DFT results

Formula, Symmetry, System, Method, Remark, Result
Ir4SiGe, Pmn21, -, DFT-PBEsol, -, density of states within about 0.4 eV of the Fermi level 0.514 states/eV per atom; shear modulus (Hill average) 108.8 GPa; Young's modulus (Hill average) 290.5 GPa; Poisson's ratio (Hill average) 0.335; longitudinal speed of sound in a polycrystal 5.003 km/s; transverse speed of sound in a polycrystal 2.491 km/s
MnSi6, Cmcm, using the MnAl6 cell parameters, DFT-r2SCAN, -, density of states within about 0.4 eV of the Fermi level 0.460 states/eV per atom; spin polarisation near the Fermi level 2.75 %; largest spin moment on one atom 2.787 μB
Nb3SnTe6, P6322, -, BEEF-vdW, -, density of states within about 0.4 eV of the Fermi level 0.522 states/eV per atom
Sn3TiS4Se4, Pm, +1.5% [010] uniaxial strain, rev-vdW-DF2, -, "density of states within about 0.4 eV of the Fermi level 0.298 states/eV per atom; energy relative to the unstrained cell 1.444 meV/atom; uniaxial stress, positive in tension 1.209 GPa"
VSiC2, P3m1, +0.5% [11-20] uniaxial strain, HSE12s, -, density of states within about 0.4 eV of the Fermi level 0.217 states/eV per atom
VWTa2Se8, P3m1, using the Ta2WVS8 cell parameters, rev-vdW-DF2, doubtful, density of states within about 0.4 eV of the Fermi level 0.531 states/eV per atom; spin polarisation near the Fermi level -4.32 %
Mn8CrVTi6, I4/mmm, -, SCAN+rVV10, -, density of states within about 0.4 eV of the Fermi level 0.874 states/eV per atom
W2Mo2CrN5, P3m1, at 5 GPa, DFT-r2SCAN, -, density of states within about 0.4 eV of the Fermi level 0.638 states/eV per atom
Al2Ba3GeSi, C2/m, -, optPBE-vdW, -, density of states within about 0.4 eV of the Fermi level 0.491 states/eV per atom; energy relative to the Imm2 order -0.319 meV/atom
TaHf4S9Te, P3m1, -, vdW-DF, -, density of states within about 0.4 eV of the Fermi level 0.245 states/eV per atom
AgAlTe2, Amm2, -, LDA (VWN), -, density of states within about 0.4 eV of the Fermi level 0.189 states/eV per atom
BaCaMnCoO5, I4/mmm, -, optPBE-vdW, -, density of states within about 0.4 eV of the Fermi level 0.493 states/eV per atom; spin polarisation near the Fermi level -32.89 %; largest spin moment on one atom 3.030 μB
W3TiS7Te, P3m1, -, HSE06+D3(BJ), -, density of states within about 0.4 eV of the Fermi level 0.102 states/eV per atom
LiGdMg2, I4/mmm, -, WC, -, density of states within about 0.4 eV of the Fermi level 1.333 states/eV per atom; largest spin moment on one atom 7.208 μB
C4N5Te3, P-1, pressure: 4.5 GPa, HSE06+D3(BJ), -, density of states within about 0.4 eV of the Fermi level 0.144 states/eV per atom
Al2CuNiRu2, P4mm, -1% [100] uniaxial strain, DFT-PBEsol, -, "density of states within about 0.4 eV of the Fermi level 0.850 states/eV per atom; energy relative to the unstrained cell 0.535 meV/atom; uniaxial stress, positive in tension -1.459 GPa"
TaCr2AlC2, P63/mmc, -, PBEsol+SOC, -, "density of states within about 0.4 eV of the Fermi level 0.600 states/eV per atom; largest spin moment on one atom 1.450 μB; largest orbital moment on one atom, in size 0.005 μB"
IrGe4, P3_121, -, DFT-r2SCAN, -, density of states within about 0.4 eV of the Fermi level 0.206 states/eV per atom
TaAl2C2, C2/c, -, DFT-PBEsol, -, density of states within about 0.4 eV of the Fermi level 0.275 states/eV per atom
Cu3Au-type InNi3, -, nonmagnetic calculation, TM, -, density of states within about 0.4 eV of the Fermi level 1.251 states/eV per atom
Ta3WTe8, P-6m2, pressure: 2 GPa, MS0, -, density of states within about 0.4 eV of the Fermi level 0.567 states/eV per atom
Nb4HfSe7Te3, P3m1, -, r2SCAN+rVV10, -, density of states within about 0.4 eV of the Fermi level 0.493 states/eV per atom
VPtGa, Cmcm, -1.5% uniaxial strain along [010], DFT-HSE06, -, "density of states within about 0.4 eV of the Fermi level 0.287 states/eV per atom; largest spin moment on one atom 2.227 μB; energy relative to the unstrained cell 2.347 meV/atom; uniaxial stress, positive in tension -3.450 GPa"
NpH3, P-3m1, -, GAM, "doubtful: the average over energy may be far from the value at the Fermi level itself, and can even change the other way", density of states within about 0.4 eV of the Fermi level 0.959 states/eV per atom